First-principles data

compound & case & functional & remark & result \\
\hline
InGaZnO4 with an amorphous structure & O atom (bonded to 1 In, 1 Ga and 2 Zn; to 1 In, 1 Ga and 1 Zn without the defect; 3.15 Å from the defect) at interstitial H (charge -1; as a hydroxyl; nearest metals Zn at 2.2 Å, Ga at 2.4 Å, Ga at 2.6 Å, In at 2.7 Å and Ga at 3.1 Å) & HSE06 on r²SCAN geometries & such values missed their lab check; a learned potential made the glass; the structure isn't a minimum in HSE06; metals trap two of the electrons, and in HSE06 such forms are almost never as stable as charge +1; includes a lasting rearrangement of the glass; the sign means little, as η is near 1 & ¹⁷O NMR quadrupolar coupling parameter C_Q -2.85 MHz \\
a-In–Ga–Zn–O with cation ratio In:Ga:Zn = 5:1:6 & O atom (bonded to 2 In and 2 Zn at 1.98 to 2.30 Å), pristine, quenched model 3 & r²SCAN with semicore states & such values missed their lab check; a learned potential made the glass & ¹⁷O NMR quadrupolar coupling parameter C_Q -2.27 MHz \\
a-In–Ga–Zn–O with cation ratio In:Ga:Zn = 1:1:2 & O atom (bonded to 1 Ga and 2 Zn at 1.80 to 1.93 Å), pristine, quenched model 4 & r2SCAN & such values missed their lab check; a learned potential made the glass & ¹⁷O NMR quadrupolar coupling parameter C_Q 4.60 MHz; asymmetry parameter of the nuclear quadrupole interaction 0.10 \\
Ga2O3 with an amorphous structure & O atom (bonded to 3 Ga; 2.82 Å from the defect) at an O vacancy (charge +2; the missing O was bonded to 3 Ga; nearest metals Ga at 2.3 Å, Ga at 2.4 Å, Ga at 2.7 Å, Ga at 3.0 Å and Ga at 3.3 Å) & r2SCAN & such values missed their lab check; a learned potential made the glass & ¹⁷O NMR quadrupolar coupling parameter C_Q 5.43 MHz; asymmetry parameter of the nuclear quadrupole interaction 0.73 \\
amorphous In-Ga-Zn oxide (In:Ga:Zn = 4:1:1) & O atom (bonded to 3 In and 1 Ga; 3.85 Å from the defect) at interstitial H (charge -1; as a hydroxyl; nearest metals Zn at 2.3 Å, Ga at 2.5 Å, In at 2.5 Å, Zn at 2.7 Å and Ga at 2.8 Å) & r2SCAN & such values missed their lab check; a learned potential made the glass; it may ionize in a larger cell; metals trap two of the electrons, and in HSE06 such forms are almost never as stable as charge +1 & ¹⁷O NMR quadrupolar coupling parameter C_Q 1.91 MHz; asymmetry parameter of the nuclear quadrupole interaction 0.86 \\
indium gallium oxide (amorphous, 1 In per 2 Ga) & O atom (bonded to 2 In and 2 Ga; 3.49 Å from the defect) at interstitial H (charge -1; as a hydroxyl; nearest metals Ga at 2.5 Å, In at 2.6 Å, Ga at 2.7 Å, In at 2.7 Å and In at 3.5 Å) & HSE06 on r²SCAN geometries & such values missed their lab check; a learned potential made the glass; metals trap two of the electrons, and in HSE06 such forms are almost never as stable as charge +1; includes a lasting rearrangement of the glass & ¹⁷O NMR quadrupolar coupling parameter C_Q -2.16 MHz \\
amorphous In2O3 & O atom (bonded to 4 In at 2.10 to 2.29 Å), defect-free, quenched sample 1 & HSE06 on r²SCAN geometries & such values missed their lab check; a learned potential made the glass & ¹⁷O NMR quadrupolar coupling parameter C_Q 2.85 MHz \\
amorphous In-Ga-Zn oxide (In:Ga:Zn = 4:2:3) & O atom (bonded to 2 In and 1 Zn; 3.50 Å from the defect) at interstitial H (charge -1; as H on metal; nearest metals In at 1.7 Å, In at 2.4 Å, In at 3.1 Å, Zn at 3.3 Å and Zn at 3.6 Å) & HSE06 on r²SCAN geometries & such values missed their lab check; a learned potential made the glass; usually not the lowest form at this charge; the sign means little, as η is near 1 & ¹⁷O NMR quadrupolar coupling parameter C_Q -3.51 MHz \\
a-In–Ga–Zn–O with cation ratio In:Ga:Zn = 3:1:1 & O atom (bonded to 2 In and 1 Zn; 3.83 Å from the defect) at an O vacancy (charge +2; the missing O was bonded to 4 In; nearest metals In at 2.4 Å, Ga at 2.4 Å, In at 2.6 Å, In at 2.7 Å and In at 2.7 Å) & HSE06 on r²SCAN geometries & such values missed their lab check; a learned potential made the glass; the structure isn't a minimum in HSE06 & ¹⁷O NMR quadrupolar coupling parameter C_Q 5.33 MHz \\
a-In–Ga–Zn–O with cation ratio In:Ga:Zn = 2:1:1 & O atom (neighbours Ga at 1.82 Å (which has 4 O), In at 2.13 Å (6 O), In at 2.31 Å (5 O); 2.36 Å from the defect) at an O vacancy (charge 0; the missing O was bonded to 2 Ga and 1 Zn; nearest metals Ga at 1.4 Å, Ga at 1.5 Å, Zn at 2.1 Å, Ga at 2.8 Å and Ga at 3.7 Å) & LAK on r²SCAN geometries & such values missed their lab check; a learned potential made the glass & ¹⁷O NMR quadrupolar coupling parameter C_Q -3.23 MHz; asymmetry parameter of the nuclear quadrupole interaction 0.39 \\
a-In–Ga–Zn–O with cation ratio In:Ga:Zn = 2:2:1 & O atom (bonded to 3 In and 1 Ga; 3.71 Å from the defect) at interstitial H (charge +1; as a hydroxyl; nearest metals Zn at 2.4 Å, Zn at 2.4 Å, In at 2.7 Å, In at 3.4 Å and Ga at 3.5 Å) & r2SCAN & such values missed their lab check; a learned potential made the glass & ¹⁷O NMR quadrupolar coupling parameter C_Q 1.19 MHz; asymmetry parameter of the nuclear quadrupole interaction 0.64 \\
a-In–Ga–Zn–O with cation ratio In:Ga:Zn = 10:1:1 & O atom (of a hydroxyl; neighbours In at 2.19 Å (which has 6 O), In at 2.19 Å (7 O), In at 2.40 Å (6 O); H at 0.971 Å; 0.97 Å from the defect) at interstitial H (charge -1; as a hydroxyl; nearest metals Ga at 2.4 Å, In at 2.4 Å, Zn at 2.6 Å, In at 2.8 Å and In at 3.1 Å) & r2SCAN & such values missed their lab check; a learned potential made the glass; metals trap two of the electrons, and in HSE06 such forms are almost never as stable as charge +1; includes a lasting rearrangement of the glass & ¹⁷O NMR quadrupolar coupling parameter C_Q -6.35 MHz; asymmetry parameter of the nuclear quadrupole interaction 0.18 \\
amorphous Ga-Zn oxide (Ga:Zn = 5:1) & O atom (bonded to 3 Ga; 2.90 Å from the defect) at an O vacancy holding two H (charge 0; as two H on metals; the missing O was bonded to 3 Ga; nearest metals Ga at 1.6 Å, Ga at 2.0 Å, Ga at 2.1 Å, Ga at 3.5 Å and Ga at 3.5 Å) & r2SCAN & such values missed their lab check; a learned potential made the glass & ¹⁷O NMR quadrupolar coupling parameter C_Q 3.26 MHz; asymmetry parameter of the nuclear quadrupole interaction 0.22 \\
amorphous In-Ga oxide (In:Ga = 1:1) & O atom (bonded to 1 In and 2 Ga at 1.82 to 2.09 Å), defect-free, quenched sample 4 & r²SCAN with semicore states & such values missed their lab check; a learned potential made the glass & ¹⁷O NMR quadrupolar coupling parameter C_Q 5.30 MHz \\
indium zinc oxide (amorphous, 5 In per 1 Zn) & O atom (bonded to 3 In; 2.98 Å from the defect) at an O vacancy holding one H (charge +1; as H on metal; the missing O was bonded to 1 In and 2 Zn; nearest metals In at 1.8 Å, Zn at 2.1 Å, Zn at 2.7 Å, In at 3.6 Å and In at 3.6 Å) & HSE06 on r²SCAN geometries & such values missed their lab check; a learned potential made the glass & ¹⁷O NMR quadrupolar coupling parameter C_Q 5.91 MHz \\
amorphous In-Ga oxide (In:Ga = 1:5) & O atom (bonded to 3 Ga at 1.80 to 1.93 Å), defect-free, quenched sample 1 & LAK on r²SCAN geometries & such values missed their lab check; a learned potential made the glass; the sign means little, as η is near 1 & ¹⁷O NMR quadrupolar coupling parameter C_Q -4.96 MHz \\
a-In–Ga–Zn–O with cation ratio In:Ga:Zn = 1:3:2 & O atom (neighbours Ga at 1.98 Å (which has 5 O), Zn at 1.98 Å (4 O), Ga at 2.02 Å (3 O), Zn at 2.05 Å (4 O); 3.27 Å from the defect) at an O vacancy holding one H (charge -1; as H on metal; the missing O was bonded to 1 In, 1 Ga and 2 Zn; nearest metals Zn at 1.4 Å, Ga at 1.6 Å, Zn at 2.3 Å, In at 2.4 Å and Ga at 3.4 Å) & HSE06 on r²SCAN geometries & such values missed their lab check; a learned potential made the glass; it may ionize in a larger cell; metals trap two of the electrons, and in HSE06 such forms are almost never as stable as charge +1 & ¹⁷O NMR quadrupolar coupling parameter C_Q -2.07 MHz; asymmetry parameter of the nuclear quadrupole interaction 0.51 \\
a-In–Ga–Zn–O with cation ratio In:Ga:Zn = 1:2:1 & O atom (bonded to 2 Ga and 1 Zn; 2.89 Å from the defect) at interstitial H (charge +1; as a hydroxyl; nearest metals Ga at 2.4 Å, Ga at 2.4 Å, Zn at 2.4 Å, Ga at 2.7 Å and Zn at 2.8 Å) & LAK on r²SCAN geometries & such values missed their lab check; a learned potential made the glass & ¹⁷O NMR quadrupolar coupling parameter C_Q 3.98 MHz \\
a-In–Ga–Zn–O with cation ratio In:Ga:Zn = 2:3:1 & O atom (bonded to 3 Ga; 3.76 Å from the defect) at an O vacancy holding two H (charge 0; as two H on metals; the missing O was bonded to 1 In and 2 Ga; nearest metals Ga at 1.8 Å, In at 2.1 Å, Ga at 2.5 Å, Zn at 3.3 Å and Ga at 3.4 Å) & HSE06 on r²SCAN geometries & such values missed their lab check; a learned potential made the glass & ¹⁷O NMR quadrupolar coupling parameter C_Q 5.03 MHz \\
indium zinc oxide (amorphous, 1 In per 1 Zn) & O atom (bonded to 2 In and 1 Zn; 3.18 Å from the defect) at interstitial H (charge -1; as H on metal; nearest metals In at 1.8 Å, Zn at 2.3 Å, Zn at 2.7 Å, Zn at 2.9 Å and Zn at 3.0 Å) & HSE06 on r²SCAN geometries & such values missed their lab check; a learned potential made the glass; usually not the lowest form at this charge; includes a lasting rearrangement of the glass & ¹⁷O NMR quadrupolar coupling parameter C_Q 3.76 MHz \\
gallium zinc oxide (amorphous, 1 Ga per 2 Zn) & O atom (bonded to 4 Zn; 3.53 Å from the defect) at an O vacancy (charge 0; the missing O was bonded to 1 Ga and 2 Zn; nearest metals Ga at 1.5 Å, Zn at 1.6 Å, Zn at 2.0 Å, Ga at 3.1 Å and Zn at 3.6 Å) & HSE06 on r²SCAN geometries & such values missed their lab check; a learned potential made the glass & ¹⁷O NMR quadrupolar coupling parameter C_Q 4.92 MHz \\
a-In–Ga–Zn–O with cation ratio In:Ga:Zn = 1:3:6 & O atom (bonded to 1 In and 2 Zn at 1.89 to 2.05 Å), pristine, quenched model 4 & HSE06 on r²SCAN geometries & such values missed their lab check; a learned potential made the glass; the sign means little, as η is near 1 & ¹⁷O NMR quadrupolar coupling parameter C_Q -3.97 MHz \\
indium zinc oxide (amorphous, 1 In per 2 Zn) & O atom (neighbours Zn at 1.95 Å (which has 4 O), Zn at 2.12 Å (5 O), In at 2.16 Å (5 O), In at 2.17 Å (5 O); 3.87 Å from the defect) at interstitial H (charge -1; as H on metal; nearest metals Zn at 1.6 Å, In at 2.0 Å, Zn at 2.3 Å, Zn at 2.8 Å and In at 3.3 Å) & LAK on r²SCAN geometries & such values missed their lab check; a learned potential made the glass; usually not the lowest form at this charge & ¹⁷O NMR quadrupolar coupling parameter C_Q 1.78 MHz; asymmetry parameter of the nuclear quadrupole interaction 0.44 \\
amorphous In-Ga oxide (In:Ga = 3:1) & O atom (bonded to 3 In and 1 Ga; 2.69 Å from the defect) at an O vacancy holding one H (charge +1; as H on metal; the missing O was bonded to 1 In and 2 Ga; nearest metals Ga at 1.8 Å, Ga at 2.2 Å, In at 2.3 Å, In at 3.2 Å and Ga at 3.2 Å) & r2SCAN & such values missed their lab check; a learned potential made the glass & ¹⁷O NMR quadrupolar coupling parameter C_Q -2.97 MHz; asymmetry parameter of the nuclear quadrupole interaction 0.46 \\